Y$_{2}$HfNbN$_{4}$ [#10] | r2SCAN | bulk resistivity times mean free path along the axis where the product is largest: 15.2 ×10⁻¹⁶ Ω m²
CaWB$_{4}$ [#191] | r2SCAN | bulk resistivity times mean free path along the axis where the product is largest: 41.7 ×10⁻¹⁶ Ω m²